anisotropic Eliashberg theory in PBEsol gives GaLa3 (Pm-3m) an anisotropic Eliashberg T_c of 11.7 K. Experiment gives GaLa3 (Pm-3m) a superconducting temperature of 5.84 K (Cu3Au type).
anisotropic Eliashberg theory in PBEsol predicts that SrLa3Te2 (I4mm) has an anisotropic Eliashberg T_c of 1.4 K.
anisotropic Eliashberg theory in PBEsol gives rhodium dihydride (P63mc) an anisotropic Eliashberg T_c of 0.3 K.
anisotropic Eliashberg theory in PBEsol gives ScGeH (Cmcm) an anisotropic Eliashberg T_c of 0.4 K.
anisotropic Eliashberg theory in PBEsol gives yttrium monotelluride (P63/mmc) an anisotropic Eliashberg T_c of 0.3 K. Measurements on YTe (Fm-3m) find a superconducting temperature of 1.02 K.
anisotropic Eliashberg theory in PBEsol predicts that IrRbAs (P4/nmm) has an anisotropic Eliashberg T_c of 0.3 K.
anisotropic Eliashberg theory in PBEsol predicts that half-Heusler MgNiBi (F-43m) has an anisotropic Eliashberg T_c of 0.0 K.
anisotropic Eliashberg theory in PBEsol predicts that Mg3La2Li (P63/mmc) has an anisotropic Eliashberg T_c of 4.6 K.
anisotropic Eliashberg theory in PBEsol predicts that HfZrTc4 (F-43m) has an anisotropic Eliashberg T_c of 17.2 K.
anisotropic Eliashberg theory in PBEsol gives PtCa (P63/mmc) an anisotropic Eliashberg T_c of 0.0 K.
anisotropic Eliashberg theory in PBEsol gives Be5Nb (P6/mmm) an anisotropic Eliashberg T_c of 2.4 K.
anisotropic Eliashberg theory in PBEsol predicts that ReTa2B2 (P4/mbm) has an anisotropic Eliashberg T_c of 0.7 K.
anisotropic Eliashberg theory in PBEsol gives AuRa (Fm-3m) an anisotropic Eliashberg T_c of 0.0 K.
anisotropic Eliashberg theory in PBEsol predicts that ZrSc2P2H2 (R-3m) has an anisotropic Eliashberg T_c of 0.0 K.